Calculated properties

HSE06@PBE predicts that Cd5HgTe6 [P3m1] has a theoretical smallest valence-to-conduction band gap at the same k-point of 1.179 eV.
DFT (PBEsol) gives trigonal Ge<sub>2</sub>SbGaTe<sub>5</sub> [P3m1] a density of states N(E) averaged over approximately E<sub>F</sub> ± 0.2 eV of 0.291 states/eV per atom.